compound  system  theory  remark  result
zinc blende InAs  Mg_In  DFT-HSE06  -  Mg–As nearest-neighbour bond length for charge -1 2.58 Å; magnesium displacement from the lattice site in the -1 charge state 0.05 Å
alpha-As2Te3  Mg_i  DD-RSH-CAM  the guest may have taken a host atom's site  Mg–As nearest-neighbour bond length for charge 0 2.59 Å